First-principles data

crystal  space group  system  functional  DOS near E_F (about ±0.2 eV) [states/eV per atom]
C3NbTa2  Immm  (001)-oriented surface, 14.1 Å film  PBE  0.405